Simulation summary

RPBE run on YbFe2O4 [R-3m] finished: spin moment at the Yb site = 0.47 μ_B, spin moment at the Fe site = 3.39 μ_B, spin moment at the O site = 0.17 μ_B
MS2 run on corundum-type Ti2O3 [R-3c] finished: effective isotropic shear modulus μ = 94.6 GPa, E (polycrystalline average) = 249 GPa, isotropic Poisson's ratio = 0.318, elastic modulus C11 = 350 GPa, elastic modulus C12 = 155 GPa, elastic modulus C13 = 182 GPa [observed: shear modulus 94.5 GPa, Poisson's ratio 0.302 (α-Al2O3 type, 296 K, Hill average of single-crystal constants, ultrasonic pulse)]